Calculations on Pd2Sc7Te2 (Imm2) with r2SCAN meta-GGA yield a formation energy from the elements of -0.85 eV atom⁻¹.

With r²SCAN+rVV10, we obtain for Cu2Te3Y (C2/m) a formation energy from the elements of -0.69 eV atom⁻¹.

With r2SCAN meta-GGA, we obtain for Dy5Hf3N8 (R-3m) a formation energy from the elements of -2.01 eV atom⁻¹.

With HSEsol, we obtain for Cu11LiNb4Te16 (I-42m) a formation energy from the elements of -0.42 eV atom⁻¹.

Calculations on Ag2Se4SiSr (I222) with r²SCAN+rVV10 yield a formation energy from the elements of -0.86 eV atom⁻¹.

With r2SCAN meta-GGA, we obtain for Cr3N (C2221) a formation energy from the elements of -0.27 eV atom⁻¹.

With r2SCAN meta-GGA, we obtain for AgPtPS2 (Cmc21) a formation energy from the elements of -0.44 eV atom⁻¹.

Calculations on CaGe3Ni (I4mm) with r2SCAN meta-GGA yield a formation energy from the elements of -0.44 eV atom⁻¹.

With HSEsol, we obtain for defect chalcopyrite CdGa2Se4 a formation energy from the elements of -0.74 eV atom⁻¹.

With r2SCAN meta-GGA, we obtain for Al8Ga (I4/mmm) a formation energy from the elements of 0.03 eV atom⁻¹.

Calculations on Cu8Ga7O16W (P1) with r2SCAN meta-GGA yield a formation energy from the elements of -1.26 eV atom⁻¹.

With r2SCAN meta-GGA, we obtain for B20 CoSi (P213) (no spin) a formation energy from the elements of -0.48 eV atom⁻¹. In experiments on CoSi (FeSi type, P213), the formation enthalpy is -24 kcal/mol, or -0.52 eV/atom.

With r2SCAN meta-GGA, we obtain for Al2CuLi2 (R-3m) a formation energy from the elements of -0.25 eV atom⁻¹.

Calculations on C2Pr2S (C2/c) with r²SCAN+rVV10 yield a formation energy from the elements of -1.14 eV atom⁻¹.

With rev-vdW-DF2, we obtain for GaScTe3 (Cmc21) a formation energy from the elements of -0.75 eV atom⁻¹.

Calculations on CdNTm3 (Pm-3m) with r2SCAN meta-GGA yield a formation energy from the elements of -1.05 eV atom⁻¹.